Calculated properties

formula & symmetry & system & theory & cell volume per atom [A^3/atom] \\
\hline
rhombohedral O₆STe & R-3 & at 1.5 gigapascals & PET-MAD-S 1.6 (machine-learned potential) & 9.4 \\
hexagonal barium strontium zirconium selenide (BaSrZr₂Se₆) & P-6m2 & - & PBE+rVV10L & 27.8 \\